Ti2InYO7 (Imma, no. 74) was studied in DFT-PBEsol, where its cell volume per atom equals 11.4 Å³/atom.
CoLiRbSe2 (I-4m2, no. 119) (in the unit cell of RbLiCdSe2) was studied in DFT-PBEsol, where its magnetic moment equals 0.60 μ_B/atom.
Ga5NPAs3 (Cm) (at 4 GPa) was studied in PET-OMat-S+D3(BJ) (machine-learned potential), where its cell volume per atom equals 18.7 Å³/atom.
Within DFT-PBEsol, Bi2CoSr3O9 (P-3m1, no. 164) is found to have a formation energy from the elements of -1.76 eV atom⁻¹.